First-principles data

formula	symmetry	case	method	average distance between the defect P atom and 3 neighboring C atoms [angstrom]
4H-SiC	P63mc	Cl on C's site next to P on Si's site, 4H polytype, charge 0, Cs symmetry	PBEsol at r2SCAN's lattice	1.807